DFT results

Crystal & Space group & Functional & Calculated direct gap E$_g$^dir [eV] \\
\hline
LaTcO$_4$Cl & C2/m & hybrid DFT (HSE06) & 1.81 \\